Calculated properties

the reactant complex of the gas-phase ligand exchange Pt(CH2CHCH2)2 + Ga(CH3)3 → Pt(CH2CHCH2)(CH3) + Ga(CH2CHCH2)(CH3)2, singlet; ωB97X-D3(BJ); gallium–carbon distance for the bond that the reaction forms: 3.34 angstrom; bond order (Mayer) of the Ga–C bond formed on going from reactants to products: 0.03